compound  symmetry  method  result
Ti$_4$LaSe$_8$  R$\bar{3}$m  HSE06  largest sphere-integrated Ti moment magnitude 0.81 μ_B
GaInSr$_2$N  P2$_1$/m  r2SCAN+rVV10  g(E$_F$) 0.36 per eV per atom